PbBeSb2 (space group I-42d, no. 122) by r²SCAN+D3(BJ) (remark: doubtful: it includes the strain energy of another functional's geometry) → ΔE_f 0.09 eV/atom
Ba2P7I (space group P21/m, no. 11) by HSE06 → theoretical largest gap near E_F 2.527 eV, theoretical HOMO-LUMO gap 2.527 eV